Calculated properties

formula & system & method & remark & result \\
\hline
Hf on Zn's site with added H near the interface of amorphous Al2O3 on amorphous InGaZn4O7 & 2.3 Å into the amorphous InGaZn4O7 from interface 1 & HISS & one site in one model; a metastable level in HSE06; the same calculation in HSE06 missed its lab check & transition level above valence band of amorphous InGaZn4O7 (+2/+1) 2.28 eV \\
O vacancy with added H near the amorphous HfO$_2$/amorphous InGaZn$_4$O$_7$ interface & 0.9 Å into the amorphous InGaZn4O7 from interface 2 & HISS & one site in one model; the glass itself may hold the carrier; the passivant doesn't stay bonded at the defect; a nearby site is lower; a lower state of another sort isn't counted; includes a wider rearrangement of the stack; its depth differs with its charge; the same calculation in HSE06 missed its lab check & transition level above valence band of amorphous InGaZn4O7 (+3/+2) 0.76 eV \\